Simulation summary

monoclinic C6H18N4O4 (P21/c, #14) by r2SCAN+rVV10 -> convex hull distance ΔE_hull 73 meV per atom, cohesive energy per atom 4.21 eV per atom, ρ_calc 1.38 g cm⁻³
tetragonal CaCu2Sb2 (P4/nmm, #129) by r²SCAN -> absorption cross section per particle volume (C_abs/V) for a small sphere immersed in water, 400 to 700 nm 11 μm²/μm³, absorption cross section per particle volume (C_abs/V) for a small sphere immersed in water, 700 to 1350 nm 8.9 μm²/μm³
Lu3Ni6Si2 (Im-3m) by r²SCAN -> electric field gradient Vzz at Lu 11.4 ×10²¹ V/m², asymmetry parameter of the electric field gradient at Lu 0.00, magnitude of e²qQ/h at the Lu site 963 MHz, Lu NQR frequency ν_NQR (highest line) 206 MHz, electric field gradient Vzz at Ni 2.09 ×10²¹ V/m², asymmetry parameter of the electric field gradient at Ni 0.47
CaSeO4 (I41/amd) by r²SCAN -> shear modulus 32.5 GPa, modulus of elasticity in tension 85.4 GPa, Poisson coefficient 0.31, ρ_calc 3.69 g cm⁻³, B 74.0 GPa, elastic anisotropy (universal index) 3.7 [lab value: CaSeO4 (tetragonal, I41/a): density = 3.93 g/cm³]
tetragonal GeN2Sr (I-42d, #122) by r²SCAN -> energy separation between the two highest valence bands 0.34 eV
monoclinic MnPd4Sn (C2/m, #12) by r²SCAN -> average volume of manganese atoms by Bader partitioning 11.3 Å^3, average volume of palladium atoms by Bader partitioning 16.8 Å^3, average volume of tin atoms by Bader partitioning 15.8 Å^3
Eu5O4(SeO3)2I3 (C2/m) by r²SCAN -> DOS at the Fermi level (SOC included) 0.74 per eV per atom
Ti2Pd4Zn3 (C2/m) by r²SCAN -> average volume of titanium atoms by Bader partitioning 9.9 Å^3, average volume of palladium atoms by Bader partitioning 18.0 Å^3, average volume of zinc atoms by Bader partitioning 13.0 Å^3
tetragonal AuY5Zn4 (P4/mmm, #123) by r²SCAN -> elastic modulus c11 108 GPa, elastic modulus c12 52.0 GPa, elastic modulus c13 51.2 GPa, elastic modulus c33 104 GPa, elastic modulus c44 46.7 GPa, elastic modulus c66 48.3 GPa
orthorhombic NiPdRhTa (Pmmm, #47) by r²SCAN -> magnitude of e²qQ/h at the Pd site 103 MHz, Pd NQR frequency ν_NQR (highest line) 27.4 MHz
monoclinic AlAu4Zn5 (C2/m, #12) by r²SCAN -> lightness (L*) 90, a* 1, yellowness (b*) 2, CIELAB chroma C* 2
hexagonal Ag6La2Zn3 (P-62m, #189) by r²SCAN -> ΔHf -0.2 eV per atom
tetragonal Cl10Cs3ORe2 (I4/mmm, #139) by r2SCAN+rVV10 -> maximum spin moment within an atomic sphere 1.02 μ_B
rhombohedral Rh4SiZn3 (R-3m, #166) by r²SCAN -> electric field gradient Vzz at Si -1.38 ×10²¹ V/m², asymmetry parameter of the electric field gradient at Si 0.00
trigonal Cu2P2Sc (P-3m1, #164) by r²SCAN -> lightness (L*) 65, a* 3, yellowness (b*) 0.00, CIELAB chroma C* 3
monoclinic Ba3P4Sn2 (P21/c, #14) by r2SCAN+rVV10 -> incompressibility 43 GPa
orthorhombic InPRh2 (Pmmn, #59) by r²SCAN -> elastic modulus c11 222 GPa, elastic modulus c12 107 GPa, elastic modulus c13 140 GPa, elastic modulus c22 326 GPa, elastic modulus c23 82.9 GPa, elastic modulus c33 223 GPa
monoclinic BaIn2Pt2 (C2/c, #15) by r²SCAN -> reflectance at 450 nm 39 %, reflectance at 550 nm 52 %, reflectance at 633 nm 59 %, reflectance at 650 nm 60 %
hexagonal GaLa2Ni3 (P63/mmc, #194) by r²SCAN -> La 5d projected DOS at the Fermi level (states/eV per La atom) 0.66, La 4f projected DOS at the Fermi level (states/eV per La atom) 0.074, Ni 3d projected DOS at the Fermi level (states/eV per Ni atom) 0.68, Ga 4s projected DOS at the Fermi level (states/eV per Ga atom) 0.030, Ga 4p projected DOS at the Fermi level (states/eV per Ga atom) 0.78
tetragonal Co2InMn (P4/mmm, #123) by r²SCAN -> N(EF) 0.57 per eV per atom
Sc4HfZr (C2/c) by r²SCAN -> DOS at the Fermi level (SOC included) 0.98 per eV per atom, E_coh (SOC) 4.59 eV per atom
YAgZnF6 (P-31c) by r²SCAN -> calculated Eg (direct) 3.03 eV
LaAcO2(O2) (Cm) by r²SCAN -> convex hull distance ΔE_hull 8 meV per atom, cohesive energy per atom 6.24 eV per atom, ρ_calc 7.27 g cm⁻³, ΔHf (incl. SOC) -3.104 eV per atom
tetragonal Al3Se8Tl5 (P-42m, #111) by r2SCAN+rVV10 -> 6s orbital population per Tl atom (occupied states) 1.7, DOS-weighted average of E − E_VBM over occupied Tl 6s states -4.82 eV, 6p orbital population per Tl atom (occupied states) 1.1, 3p orbital population per Al atom (occupied states) 1.6, 4p orbital population per Se atom (occupied states) 4.6, DOS-weighted average of E − E_VBM over occupied Se 4p states -2.30 eV
tetragonal AmO8V2Y (I-4m2, #119) by r²SCAN -> convex hull distance ΔE_hull 4 meV per atom, cohesive energy per atom 6.35 eV per atom, ρ_calc 5.65 g cm⁻³, ΔHf (incl. SOC) -3.163 eV per atom
orthorhombic Ca2CuMg (Cmcm, #63) by r²SCAN -> average partial charge on calcium by Bader partitioning 1.20 e, average partial charge on magnesium by Bader partitioning -0.12 e, average partial charge on copper by Bader partitioning -2.29 e
TbPd2Si (Pnma) by r²SCAN -> elastic modulus c44 43.3 GPa, elastic modulus c55 64.2 GPa, elastic modulus c66 50.3 GPa
Ba6Ge2Bi (Immm) by r²SCAN -> net spin moment with SOC 0.78 μB per formula unit
ScPdAuSn (F-43m) by HSE06 -> calculated Eg 0.0 eV
orthorhombic AuGa4PdSc2 (Amm2, #38) by r²SCAN -> incompressibility 116 GPa
triclinic Hg2SSe2Tl2 (P-1, #2) by r2SCAN+rVV10 -> average partial charge on thallium by Bader partitioning 0.59 e, average partial charge on mercury by Bader partitioning 0.41 e, average partial charge on selenium by Bader partitioning -0.58 e, average partial charge on sulfur by Bader partitioning -0.83 e
rhombohedral FeO8V3Zn2 (R-3m, #166) by r2SCAN+U -> 2p orbital population per O atom (occupied states) 5.2, DOS-weighted average of E − E_VBM over occupied O 2p states -4.72 eV